{"formula": "AgZn/GaN(000-1) interface", "xc": "r²SCAN", "areal energy density of the interface [J/m2]": 1.15}
{"formula": "P42/mnm TiO2(100) on C2/m Ga2O3(100)", "xc": "r2SCAN+rVV10", "W_sep [J/m2]": 0.71, "minimum interfacial distance [Å]": 1.92, "interfacial dipole [eV]": 0.55}